Calculated properties

SiF₄ adsorption on fluorinated bixbyite In₂O₃(111), bridging F coverage 3.4 nm⁻², coverage 0.56 × 10¹⁴ cm⁻², molecular state by r2SCAN+rVV10 (remark: a bond of the surface opens) -> net charge of the adsorbed species by Bader partitioning 0.01 e, VL shift upon adsorption 0.72 eV
GaN(10-10) terminated by one NH₂ per top Ga and one H per top N, loaded with 4.1 HF/nm², 0.99 nm² supercell by r2SCAN+rVV10 -> number of broken back bonds per cell 0
aqueous-phase rupture of the Si–O linkage by the HF/H₃O⁺ pair in zirconium silicate modeled as the cluster SiF₃-OZr(OH)₃, with 3 extra water molecules treated explicitly, 1 mol L⁻¹ preassembled etchant, via an associative pathway by ωB97M-V/SMD//B3LYP-D4 (remark: this method missed its lab check; includes the metal's uptake of water; the metal may hold too few waters; forms with a further bridge, which can be much lower, were left out) -> electronic energy of the pre-reaction complex with respect to the separated reactants -149.2 kJ/mol, electronic energy of TS1 (Si–F bond formation and H transfer) relative to the separated reactants -139.4 kJ/mol, electronic energy of intermediate 1 (adduct) referenced to the infinitely separated reactants -175.6 kJ/mol, electronic energy of the second transition state (hydrogen transfer) with respect to the isolated reactants -133.4 kJ/mol, electronic energy of the second intermediate (adduct) relative to the isolated reactants -155.2 kJ/mol, electronic energy of the third transition state (formation of the Si–O bond) with respect to the isolated reactants -142.1 kJ/mol
antipolar orthorhombic (Pbca) HfO2 with La on 6.25% of the cation sites and compensating vacancies on 1.56% of the O sites, clamped to the polar phase's (111) plane at +3% biaxial strain, in its own lowest orientation, one quasi-random Hf30La2O63 cell by HSE06 on r2SCAN+rVV10 geometries (remark: not checked against measurements) -> ΔE vs. polar Pca21 film -9.1 meV per formula unit
bare (10-10) β-Si₃N₄, surface Si atom (bonded to 3 N, and to Cl of the adsorbate; 0.4 Å above the adsorbate-free surface's top heavy atom) beside reacted SiMe3Cl (split into C3H9Si (on N) and Cl (on Si)), coverage = 0.76/nm2 by HSE06 ΔSCF on r2SCAN+rVV10 geometries (remark: its lab check passed, but had no case like this; other products may be lower) -> binding energy Eb of the silicon 2p3/2 level with respect to the vacuum level of the surface without adsorbates (calibrated to one measured line) 108.11 eV, silicon 2p3/2 core-electron binding energy shift (ΔCEBE) from the same level in the substrate 0.67 eV
a-In–Ga–Zn–O with cation ratio In:Ga:Zn = 3:2:1, Zn atom (bonded to 4 O at 1.92 to 2.14 Å), pristine structure from quench run 3 by r2SCAN (remark: such values missed their lab check; a learned potential made the glass) -> ⁶⁷Zn C_Q 24.6 MHz, EFG asymmetry parameter η 0.52
chlorinated monoclinic HfO2(-111), with 2.3 terminal Cl and 6.9 bridging Cl per nm², reacted HF (split into F (on Hf) and H (on Cl)), coverage 0.76 per nm² by r2SCAN on r2SCAN+rVV10 geometries (remark: other products may be lower) -> vacuum level (VL) shift due to the adsorbate, referenced to the adsorbate-free surface -0.04 eV
HCHO* → HCO* + H* on Rh(111) already carrying 9.9 × 10¹⁴ CO/cm², supercell area of 1.01 nm² by RPBE//rev-vdW-DF2 (remark: the barrier may be too high, as the path starts above the reactants' lowest state) -> Ea,rev (from separately adsorbed products) 0.83 eV, ΔEa,app (covered − clean), with gas-phase reference states 1.21 eV